Computed values

Calculations on Ruddlesden–Popper bilayer strontium ruthenate (space group I4/mmm, no. 139) with r2SCAN meta-GGA yield a width of the clear window above the lowest plasmon of 1.10 eV, a width of the hyperbolic range of photon energy of 0.39 eV, a chroma C* of 18, a lightness L* of 41, a redness a* of -3 and a yellowness b* of -17.
With r2SCAN meta-GGA, we obtain for LaS₄Sc₂ (space group Cmcm, no. 63) a width of the clear window above the lowest plasmon of 0.00 eV, a width of the hyperbolic range of photon energy of 0.23 eV, a chroma C* of 11, a lightness L* of 47.7, a redness a* of -3 and a yellowness b* of -11.
Calculations on HfN (space group P63/mmc) with r2SCAN meta-GGA yield a width of the clear window above the lowest plasmon of 0.00 eV, a width of the hyperbolic range of photon energy of 0.00 eV, a chroma C* of 8, a lightness L* of 85, a redness a* of 0.00 and a yellowness b* of 8.
Calculations on GeLa₄Te₃ (space group Cmmm, no. 65) with r2SCAN meta-GGA yield a width of the clear window above the lowest plasmon of 0.00 eV, a width of the hyperbolic range of photon energy of 0.00 eV, a chroma C* of 2, a lightness L* of 59, a redness a* of -1 and a yellowness b* of 2.